DFT results

Our DFT code (LDA) run on Tl in the Ag matrix at +0.9 GPa and a temperature of 500 °C (remark: positive pressure is hydrostatic tension) finished: solute–vacancy exchange barrier = 0.388 eV, relaxation volume of the impurity atom = 7.00 Å^3, diffusion activation energy Q_solute = 1.70 eV, log10 of the solute diffusion coefficient in cm²/s = -12.90
Our DFT code (LDA) run on Tl in the Cu matrix at +1.5 GPa and a temperature of 310 °C (remark: positive pressure is hydrostatic tension) finished: solute–vacancy exchange barrier = 0.313 eV, relaxation volume of the impurity atom = 11.8 Å^3, attempt frequency Γ0 = 2.20 THz, log10 of the solute diffusion coefficient in cm²/s = -16.43
Our DFT code (LDA) run on Sb in the Cu matrix at −0.8 GPa and a temperature of 445 °C (remark: positive pressure is hydrostatic tension) finished: solute–vacancy exchange barrier = 0.492 eV, relaxation volume of the impurity atom = 11.0 Å^3, attempt frequency Γ0 = 3.57 THz, log10 of the solute diffusion coefficient in cm²/s = -13.96
Our DFT code (LDA) run on Mg in the Al matrix at −0.5 GPa and a temperature of 250 °C (remark: positive pressure is hydrostatic tension) finished: solute–vacancy exchange barrier = 0.451 eV, relaxation volume of the impurity atom = 4.55 Å^3, attempt frequency Γ0 = 5.34 THz, log10 of the solute diffusion coefficient in cm²/s = -14.42
VASP (PBE) run on Hf in Cu at 400 °C and −0.5 GPa (remark: positive pressure is hydrostatic tension) finished: solute–vacancy exchange barrier = 0.309 eV, relaxation volume of the impurity atom = 11.5 Å^3, attempt frequency Γ0 = 3.58 THz, log10 of the solute diffusion coefficient in cm²/s = -13.90
DFT-PBEsol run on Sb in Rh at 770 °C and −1.5 GPa (remark: positive pressure is hydrostatic tension) finished: solute–vacancy exchange barrier = 0.887 eV, attempt frequency Γ0 = 2.42 THz